Crystal; Symmetry; System; Method; Remark; Result
Ga2Al2N3Sb; C2; -; GGA-PBEsol; -; "density of states within about 0.2 eV of the Fermi level 0.056 states/eV per atom; shear modulus (Hill average) 64.13 GPa; Young's modulus (Hill average) 164.4 GPa; Poisson's ratio (Hill average) 0.282; longitudinal speed of sound in a polycrystal 6.356 km/s; transverse speed of sound in a polycrystal 3.503 km/s"
KRbAuBr3F; Pm; -; GGA-PBEsol; -; "density of states within about 0.2 eV of the Fermi level 0.395 states/eV per atom; shear modulus (Hill average) 7.28 GPa; Young's modulus (Hill average) 18.67 GPa; Poisson's ratio (Hill average) 0.282; longitudinal speed of sound in a polycrystal 2.261 km/s; transverse speed of sound in a polycrystal 1.246 km/s"
InAu2Sb; R-3m; -; r²SCAN; -; "density of states within about 0.2 eV of the Fermi level 0.434 states/eV per atom; mean Fermi velocity 11.14 10⁵ m/s"
GaP; P63/mmc; -; HSE; -; "density of states within about 0.2 eV of the Fermi level 0.253 states/eV per atom; mean Fermi velocity 8.788 10⁵ m/s"
W2Ge; P-3m1; -; GGA-PBEsol; -; "density of states within about 0.2 eV of the Fermi level 0.551 states/eV per atom; mean Fermi velocity 5.677 10⁵ m/s; Drude plasma energy (mean over directions) 6.235 eV; Drude plasma energy (in the basal plane) 5.264 eV; Drude plasma energy (along c) 7.823 eV; resistivity times mean free path, ρλ (mean over directions) 9.356 10⁻¹⁶ Ω m²"
W2Ta; Cmcm; -; LAK; -; density of states within about 0.2 eV of the Fermi level 0.437 states/eV per atom
Zr2Si2TeSe; P4mm; +2% biaxial strain in the (110) plane, other dimensions held; HSE; -; "density of states within about 0.2 eV of the Fermi level 0.113 states/eV per atom; energy relative to the unstrained cell 7.986 meV/atom; mean in-plane stress, positive in tension 2.961 GPa"
Ru2CoAl3; P-3m1; -; r²SCAN; -; "density of states within about 0.2 eV of the Fermi level 0.630 states/eV per atom; Drude plasma energy (mean over directions) 5.737 eV; Drude plasma energy (in the basal plane) 5.840 eV; Drude plasma energy (along c) 5.525 eV; resistivity times mean free path, ρλ (mean over directions) 9.253 10⁻¹⁶ Ω m²; resistivity times mean free path, ρλ (in the basal plane) 9.373 10⁻¹⁶ Ω m²"
Pb2CGe; R3m; -; PBEsol+D3(BJ); -; density of states within about 0.2 eV of the Fermi level 0.235 states/eV per atom
Ca4La4IrRu; I4/mmm; -1% biaxial strain in the (001) plane; r2SCAN+SOC; -; density of states within about 0.2 eV of the Fermi level 0.838 states/eV per atom
Sn2Te; P63/mmc; on the lattice of Pt2Te; r2SCAN-L; -; density of states within about 0.2 eV of the Fermi level 0.471 states/eV per atom
MgTaRu2; Fm-3m; -; HSE; -; "density of states within about 0.2 eV of the Fermi level 0.530 states/eV per atom; mean Fermi velocity 5.463 10⁵ m/s"
PdMn7; Fm-3m; -; r²SCAN; doubtful; "density of states within about 0.2 eV of the Fermi level 0.670 states/eV per atom; spin polarisation near the Fermi level -44.58 %; largest spin moment on one atom 4.261 μB"
TaCu2Al; P4mm; -; rMGGAC; -; "density of states within about 0.2 eV of the Fermi level 0.372 states/eV per atom; mean Fermi velocity 6.092 10⁵ m/s"
Ca2PtAuP2; P-6m2; +1.5% biaxial strain in the (001) plane; GGA-PBEsol; -; "density of states within about 0.2 eV of the Fermi level 0.263 states/eV per atom; energy relative to the unstrained cell 3.068 meV/atom; mean in-plane stress, positive in tension 1.682 GPa"
Ta2VSi6; C222; -; LAK; -; density of states within about 0.2 eV of the Fermi level 0.347 states/eV per atom